{"formula": "tetragonal GdNi2P2", "sg": "I4/mmm, tetragonal", "case": "uniaxial strain ε = +1.6% along [100]", "xc": "HSE06", "remark": "doubtful: the run may have ended in a false, metastable or unconverged electronic or spin state", "net moment [μB per atom]": 1.4}
{"formula": "Ba2UMnS6", "sg": "Fm-3m", "case": "+1.5% uniaxial strain along [110], other dimensions held", "xc": "r²SCAN+SOC", "net moment [μB per atom]": 0.5}
{"formula": "CsMnSb", "sg": "P4/nmm", "case": "on the lattice of RbMnSb", "xc": "DD-r²SCANH", "net moment [μB per atom]": 0.0}
{"formula": "VGeO4", "sg": "I-4", "xc": "HSE06", "net moment [μB per atom]": 0.2}
{"formula": "tetragonal MnFe2Pt", "sg": "I-4m2, tetragonal", "case": "in the MoFe2Pt lattice", "xc": "HSEsol", "net moment [μB per atom]": 2.6}
{"formula": "tetragonal K2VCl5Br", "sg": "I4mm, tetragonal", "xc": "vdW-DF2", "net moment [μB per atom]": 0.1}
{"formula": "tetragonal YMn2C2", "sg": "I4/mmm, tetragonal", "case": "antiferromagnetic order between adjacent (100) planes", "xc": "LDA", "net moment [μB per atom]": 0.0}
{"formula": "tetragonal MnAu7", "sg": "I4/mmm, tetragonal", "xc": "r2SCAN", "net moment [μB per atom]": 0.0}
{"formula": "CuCl2", "case": "2D sheet, uniaxial ΔL/L0 = +1.2% along the in-plane direction orthogonal to a shortest lattice vector", "xc": "PBEsol", "net moment [μB per atom]": 0.3}
{"formula": "rhombohedral BaCoF6", "sg": "R-3m, rhombohedral", "xc": "r²SCAN+rVV10", "net moment [μB per atom]": 0.6}
{"formula": "rhombohedral AmAs", "sg": "R-3m, rhombohedral", "xc": "HSE06", "remark": "not the ground state", "net moment [μB per atom]": 0.0}
{"formula": "monoclinic Ta2MnSe4", "sg": "C2/m, monoclinic", "case": "all spins aligned parallel", "xc": "r2SCAN", "net moment [μB per atom]": 0.7}